According to EAM (force field), TiFe5 (F-43m, #216) has a polycrystalline P-wave velocity of 6.406 km s⁻¹, a S-wave velocity of the polycrystalline material of 3.421 km s⁻¹ and a Debye temperature from elastic constants of 486.6 K. At the HSE06 level, MoNi2 (P6/mmm, #191) shows a calculated energy band gap of 0.00 eV. At the PBEsol level, Fe5RuPd4 (Cmmm, #65) (biaxially strained by -3% in the (100) plane) shows an electronic DOS in a window of about ±0.2 eV centered on the Fermi energy of 0.957 states/eV per atom, an electron spin polarization in an energy window around E_F of -15.26 %, a highest spin moment of any atom of 2.837 μ_B and a mean in-plane stress σ_∥ (positive = tensile) of -9.425 GPa. According to PBEsol, Hg2Al2SeTe3 (C2, #5) has an electronic DOS in a window of about ±0.2 eV centered on the Fermi energy of 0.313 states/eV per atom. According to rMS-RPBEl, Mn4Ga2GeC (P-3m1, #164) (remark: doubtful: it includes the strain energy of another functional's geometry) has a formation energy per atom of -0.13 eV per atom. According to GFN1-xTB (tight binding), ramsdellite-type TiO2 (+3% strain along the [010] axis, no transverse cell relaxation) (remark: doubtful) has an electron band mass of 3.81 m₀. Experiment gives unstrained TiO2 (anatase, I41/amd) an electron mass of 1 m_e (approximate). According to r2SCAN, C2I4O2Pt2 (C2/c, #15) (biaxially strained by -1.5% in the (001) plane) (remark: doubtful) has a directionally averaged hole effective mass (harmonic mean) of 2.151 m₀. According to LDA, Rh2O3(II)-type In2O3 (+1.2% shear, axes [001] and [010]) (remark: doubtful) has a directionally averaged hole effective mass (harmonic mean) of 2.003 m₀.